Computed values

We ran SevenNet-l3i5 (machine-learned potential) on the PdFe₃ (110) surface (Fm3̄m) (d_slab = 8.3 Å) and found that its E_surf is 1.80 J m⁻².
When the K₅Sr₂As₃ (100) surface (I4/mmm) (d_slab = 8.1 Å) is calculated with PET-OMat-S+D3(BJ) (machine-learned potential), the E_surf is 0.49 J m⁻².
When a neutral germanium-on-carbon antisite (Ge_C) (site 2 of 5) in GeSi₅C₅Sn (P3m1) (36-atom host supercell, chemical potentials taken from the elemental phases) is calculated with PBEsol, the defect formation energy is 1.72 eV.
When the TiVO₄ (100) surface (I4̄m2) (d_slab = 7.5 Å) is calculated with PBEsol, the density of states within about 0.2 eV of the Fermi energy is 0.388 states/eV per atom, the spin polarization around the Fermi energy is 75.38 % and the maximum spin magnetic moment on a single atom is 1.046 μ_B.